crystal & system & method & remark & result \\
\hline
baddeleyite-type HfO2 & Fe_Hf defect, charge 0, spin 2, about C1 symmetry, nucleus: O with 1 Fe at 2.06 Å and 3 Hf at 2.17 to 2.42 Å, 2.06 Å from the atom with the most spin & HSE & the ground state is unsure & spin-up minus spin-down p occupation in the atom's PAW sphere -0.005 electrons \\
the gas-phase reaction Mg(acac)2(NH2Me) → Mg(acac)2 + MeNH2 & acac: acetylacetonato & a collision-limit estimate on PBE0-D3(BJ) & not checked against measurements & upper limit of log10 k∞ (k∞ in s⁻¹) at 200 °C 10.8; upper limit of log10 k∞ (k∞ in s⁻¹) at 300 °C 12.0; upper limit of log10 k∞ (k∞ in s⁻¹) at 400 °C 12.8 \\
a-InGaZnO (In:Ga:Zn = 1:4:1) & Zn atom (bonded to 5 O; 2.40 Å from the defect) at an O vacancy holding one H (charge -1; as H on metal; the missing O was bonded to 3 Ga; nearest metals Ga at 1.8 Å, Ga at 2.0 Å, Ga at 2.3 Å, In at 2.8 Å and Ga at 2.9 Å) & LAK on r2SCAN geometries & such values missed their lab check; a learned potential made the glass; metals trap two of the electrons, and in HSE06 such forms are almost never as stable as charge +1; includes a lasting rearrangement of the glass & nuclear quadrupole coupling constant C_Q of ⁶⁷Zn 14.6 MHz \\
originally adsorbate-free bixbyite In2O3(111) following oxygen-to-fluorine exchange (1.7 O removed per nm², 2 F added per O removed) & removal of one surface atom as InF3(g), 1.78 nm^2 surface supercell & r2SCAN+rVV10 & not checked against measurements; an upper bound & removal energy at the easiest site found, with any ligands taken from the surface 7.54 eV \\
one cadmium atom on a suspended hexagonal BN single layer with a four-atom nanopore centred on a missing N site, its three neighbours also missing & as-landed position, N_sheet = 68 with PBC & HSE06+rVV10 on r2SCAN+rVV10 geometries & - & ε_HOMO relative to E_vac on the atom's side -6.59 eV; E_LUMO − E_vac (atom side) -5.52 eV \\
transformation of Zr(OH)3(OZr(OH)3) into Zr(OH)3(OOH) and Zr(OH)4 by reaction with H2O2 under aqueous conditions & un-ionized molecules at 1 M in pure water, without explicit solvation & ωB97M-V/C-PCM//B3LYP-D4 & checked against only a few measurements & Gibbs free energy change for the reaction at 25 °C -3.9 kJ/mol \\
rearranged form of amorphous Si3N4 with NH2 and NH, after adsorbing 5.2 HCl per nm² & removal of one surface atom as NH3(g), 1.16 nm² cell & rev-vdW-DF2//r2SCAN+rVV10 & not checked against measurements; a rebuilt layer, which a real surface needn't reach; an upper bound; one patch of a glass that a learned potential made & removal energy at the easiest site found, with any ligands taken from the surface 1.30 eV \\
amorphous HfF4 & reaction Hf* + F* + HCOOH(g) → Hf(HCOO)* + HF(g) at a top Hf atom (originally bonded to 6 F), 1.39 nm^2 surface supercell & rev-vdW-DF2//r2SCAN+rVV10 & not checked against measurements; one site of one small amorphous model & ΔE of ligand uptake -0.23 eV \\
gas-phase DEA reaction HfHCl2 + e⁻ → HfHCl⁻ + Cl & - & CCSD(T)//ωB97X-D3(BJ) & not checked against measurements & thermodynamic threshold (T = 0 K) 4.27 eV \\
the product complex of the gas-phase reaction MoOF4 + SiH(OSiH3)3 → MoH(O)F3 + SiF(OSiH3)3 & singlet; second reactant: a molecular model of a hydride; surface modeled: silica & ωB97X-D3(BJ) & - & entropy minus the summed entropies of the isolated reactants, all at 1 bar and 298 K -155.1 J/(mol K); Hirshfeld fragment charge (first reactant) -0.09 e \\
SiH2 adsorbed on the hydroxylated monoclinic ZrO2 (-111) surface (4.5 bridging OH/nm²) & 0.75 intact molecules per nm² & r2SCAN+rVV10 & not checked against measurements; a bond of the surface opens & energy of adsorption, negative when adsorption is favorable -2.74 eV \\
gaseous MnOCl2 & name: dichlorooxomanganese & CCSD(T)//ωB97X-D3(BJ) & not checked against measurements; spin-contaminated & vertical ionization energy 10.74 eV; AIE (cation rearranges) 10.58 eV; EA_v 2.85 eV \\
gaseous In(SH) & name: (sulfanyl)indium & B2GP-PLYP-D3(BJ)//ωB97X-D3(BJ) & not checked against measurements & vertical ionization energy 8.50 eV; IP_ad 8.51 eV; EA_v 0.33 eV; EA_ad 0.42 eV; VDE (anion) 0.43 eV \\
Ru(0001) with 1.0 Cl/nm² on the terrace & etch step *RuCl2 + *Cl → RuCl3(g) (the Ru is an adatom, and takes Cl from the terrace), 1.01 nm^2 surface supercell & rev-vdW-DF2//r2SCAN+rVV10 & not checked against measurements; the open-shell product is less sure; the products lie above the transition state; the saddle covers only part of the step; the saddle may be that of another motion & highest overall barrier between any state and a later state, with the desorption step counted 6.10 eV \\
clean Mo(110) surface & C atom (bonded to H and 2 C) of intact adsorbed HfCp2Me2, coverage 0.89 × 10¹⁴ cm⁻² & r2SCAN on r2SCAN+rVV10 geometries & partly dissociated, with a bond stretched by over 18%; at best metastable, as a reacted form is lower & Bader atomic charge q(C) in the electronic ground state -0.06 e; final-state partial charge on C from Bader analysis, including the charge of the core hole -1.25 e; increase in the adsorbate's Bader electron population with the core hole (an overestimate of the charge transfer) 0.88 \\
interstitial C at the asymmetric 52.2° grain boundary (3 -4 0)/(2 -11 10) (Σ75) in fcc Cu & site ranked 2 of 70 from the most stable by a learned potential, 1.04 solute atoms per nm² & r²SCAN & not checked against measurements & segregation energy relative to the most stable bulk Cu site (negative = bound) -0.91 eV \\